DFT-r2SCAN predicts that the rock-salt TiC(001) / hcp Ru(0001) junction (listed from the bottom up, matched at 10:15 surface cells, strained by up to 1.3%, each crystal's close-packed rows turned from the last one's by 4°) (remark: an idealized interface) has a bottom TiC net charge per area (Bader partitioning) of -0.3 e/nm² and a net sheet charge density of the upper Ru (Bader partitioning) of 0.3 e/nm².